DFT results

| Crystal | Symmetry | System | Theory | Remark | Result |
|---|---|---|---|---|---|
| B2 RuAl | Pm-3m | - | TASK | not checked against measurements | ballistic conductance per unit area across the (001) plane 1.27 ×10¹⁵ S/m²; ballistic conductance per unit area across the (110) plane 1.37 ×10¹⁵ S/m²; ballistic conductance per unit area across the (111) plane 1.39 ×10¹⁵ S/m²; ⟨G/A⟩ in the ballistic limit, averaged over all plane normals 1.35 ×10¹⁵ S/m² |
| clean Ru(0001) | - | Hf(NO3)4 adsorbed on a full inhibitor layer of (dimethylamino)trimethylsilane (bound by SiMe3(NMe2) → SiC5H14N* + ½ H2; 1.9 per nm²), 1.57 nm² surface unit cell | optB88-vdW//r²SCAN+rVV10 | not checked against measurements; it binds more strongly between the inhibitors; the adsorbed precursor is ionized, so this holds only at about one per cell | energy of molecular adsorption, with negative values meaning bound -0.90 eV |
| amorphous InGaZnO_x (In/Ga/Zn molar ratio 1/3/2) | - | O atom (bonded to 1 In, 1 Ga and 1 Zn; 2.73 Å from the defect) at interstitial H (charge -1; as a hydroxyl; nearest metals Ga at 2.3 Å, Zn at 2.6 Å, Ga at 2.7 Å, Zn at 2.9 Å and Zn at 3.3 Å) | DFT-r2SCAN | not checked against measurements; a learned potential made the glass; metals trap two of the electrons, and in HSE06 such forms are almost never as stable as charge +1; without the cell's charged background, about 0.2 eV higher per unit of positive charge; with the core hole its sign may differ | O 1s binding energy shift in the initial-state approximation, relative to the O mean in the pristine film -0.15 eV; defect-induced initial-state shift in the O 1s binding energy of the same atom 0.12 eV |
| wurtzite AlN co-doped with Ca (16.7% of cation sites) and Hf (16.7% of cation sites) | - | (0001)-oriented film at -1% biaxial strain, single Al32Ca8Hf8N48 special quasirandom structure | DFT-PBEsol | the same calculation in r2SCAN+rVV10 missed its lab check | kt^2 9.3 % |
| amorphous InGaZnO4 | - | O atom (bonded to 1 In, 1 Ga and 1 Zn; 3.27 Å from the defect) at an O vacancy (charge 0; the missing O was bonded to 2 In, 1 Ga and 1 Zn; nearest metals In at 1.8 Å, Zn at 1.9 Å, Ga at 2.2 Å, In at 2.7 Å and Zn at 3.2 Å) | LAK on r²SCAN geometries | such values missed their lab check; a learned potential made the glass | ¹⁷O quadrupolar coupling constant C_Q 3.83 MHz |
| N(CH3)4⁺-assisted Si–O cleavage by aqueous OH⁻ in the Si(OH)2F-OSiH3 model of SiO2 | - | extra explicit H2O: 3, etchant: 1 mol/L, preassociated, mechanism: associative | B3LYP-D4/C-PCM | this method missed its lab check | Gibbs free energy at 25 °C of the upper point relative to the lower point (points taken from the ωB97M-V barrier) 66.0 kJ/mol |
| amorphous InGaZnO_x (In/Ga/Zn molar ratio 2/1/2) | - | O atom (of a hydroxyl; neighbours Zn at 2.09 Å (which has 4 O), In at 2.19 Å (6 O), In at 2.20 Å (6 O); H at 0.998 Å; 1.0 Å from the defect) at interstitial H (charge +1; as a hydroxyl; nearest metals In at 2.6 Å, Zn at 2.7 Å, In at 2.7 Å, In at 2.7 Å and In at 2.8 Å), broadened by 1 eV, energy scale aligned to the experimental peak of ZnO | LAK with a full core hole on r²SCAN geometries | such values missed their lab check; a learned potential made the glass | oxygen K-edge photoabsorption onset (defined by σ reaching 0.25 Mb) 533.31 eV; center of mass of the O K-edge XAS spectrum between 528 and 548 eV 539.50 eV; energy of the 1st of 2 peaks in the oxygen K-edge X-ray absorption spectrum 535.4 eV; photon energy of O K-edge absorption peak 2 of 2 539.3 eV |
| SiBr2I2 on Si-terminated tetragonal MoSi2(112) | - | - | rev-vdW-DF2 | an adsorbate has partly split | adsorption-induced change in zero-point energy -0.02 eV; sum of net atomic Bader charges over the adsorbate -0.84 e; ΔΦ upon adsorption (1 adsorbate per 1.24 nm²) 0.37 eV; upper end of the adsorbate's harmonic vibrational spectrum 347 cm^-1 |